Computed values

* ordered BaZr0.5Ti0.5O3 [P4mm, tetragonal], Cl incorporated on the O sublattice (Cl_O) (next to 2 Zr), 1 in 24: SevenNet-0 (machine-learned potential) substitution energy 3.17 eV
* Ir3Rh [I4/mmm, tetragonal], (100) facet, 5.7 Å film: PET-MAD-S 1.6 (machine-learned potential) γ_surf 2.91 J/m²
* Pt3Te2Se4, two-dimensional (2D) nanosheet: PBEsol IP 5.32 eV
* TiMoSi2, slab model of the (100) surface, about 8 Å thick (on the ordered crystal's own axes): PBE E_vac − EF 4.29 eV